DFT results

CH3CCHCCH2 on Co/Si-terminated CoSi(100) by r²SCAN+rVV10//rev-vdW-DF2 (remark: the same calculation in rev-vdW-DF2 missed its lab check; the slab's lower magnetic state isn't used) → reaction energy of formation from gaseous CH4 and gaseous H2 4.83 eV
SiH3 adsorbed on Si-terminated ZrSi2(021) (axes c < a < b) by optB88-vdW//rev-vdW-DF2 (remark: the same calculation in rev-vdW-DF2 missed its lab check) → reaction energy of formation from gaseous SiH4 and gaseous H2 -1.09 eV
O at an interstitial site in a-In2O3, site whose q = 0 relaxed structure is a peroxide, In–O distances 2.12 and 2.20 Å to one O and 2.17 and 2.21 Å to its partner, n-type limit with EF at the CBM, ½O2 reservoir by r2SCAN (remark: a learned potential made the glass; not checked against measurements, and a related check on crystals missed; one site in one model) → defect formation energy E^f[X^q] for q = 0 0.79 eV, defect formation energy E^f[X^q] for q = -2 0.42 eV
chlorine incorporated in place of oxygen in the amorphous InGaZnO4 network, in place of an O atom that was bonded to Ga at 1.83 and 1.85 Å and Zn at 1.96 Å, Fermi level at the bottom of the conduction band, with 1/2 Cl2 and 1/2 O2 as references by DD-PBE0 (remark: a learned potential made the glass; not checked against measurements; one site in one model) → defect formation energy E^f[X^q] for q = +1 2.37 eV
MoCl(ads) on B-precovered Mo(110) with an B areal density of 23.2 × 10^14 cm⁻², supercell area of 1.12 nm² by RPBE//rev-vdW-DF2 (remark: the same calculation in rev-vdW-DF2 missed its lab check on clean surfaces) → formation energy relative to Mo(s), HCl(g) and H2(g) -3.00 eV, adsorption energy penalty vs. the clean surface (positive = weaker binding) -2.56 eV
CH3C(CH2)C(CH3)CH3 adsorbed on Ru(0001) by rev-vdW-DF2 (remark: this method missed its lab check) → reaction energy of formation from gaseous CH4 and gaseous H2 3.28 eV
Ta(CO)4 on Al-terminated Al3Ta(110) by rev-vdW-DF2 (remark: this method missed its lab check) → ΔE_form (ref. Ta(s), CH4(g), H2O(g), H2(g)) 6.12 eV
cyclo[CH2CH2CH2CH2CH] adsorbed on the Si-terminated (011) surface of MnP-type RhSi (b < a < c) by rev-vdW-DF2 (remark: this method missed its lab check) → reaction energy of formation from gaseous CH4 and gaseous H2 2.92 eV
F interstitial in amorphous In-Zn-O (In:Zn = 1:5), site occupied as fluoride at defect charge -1, F shared by two In cations 2.13 and 2.38 Å away, electron chemical potential at the CBM, ½F2 reference state by HSE06 (relaxed in HSE06) (remark: a learned potential made the glass; not checked against measurements; one site in one model) → defect formation energy E^f[X^q] for q = -1 -3.28 eV
CHCHCH on Al/Rh-terminated RhAl(110) by RPBE//rev-vdW-DF2 (remark: the same calculation in rev-vdW-DF2 missed its lab check) → reaction energy of formation from gaseous CH4 and gaseous H2 4.81 eV
CCO adsorbed on Rh(211) by optB88-vdW//rev-vdW-DF2 (remark: the same calculation in rev-vdW-DF2 missed its lab check) → formation energy relative to CH4(g), H2O(g) and H2(g) 2.52 eV
molecule of N2 occupying an interstice in an amorphous oxide of In and Zn in the atomic ratio 1:2, site adjoining a void, optimized at q = 0 to molecular N2, one N with no M–N bond, the other with a 2.39 Å bond to Zn, εF at the CBM, chemical potential from N2 gas by HSE06 (relaxed in HSE06) (remark: a learned potential made the glass; not checked against measurements; without dispersion; one site in one model; includes a lasting rearrangement of the glass) → defect formation energy E^f[X^q] for q = 0 1.73 eV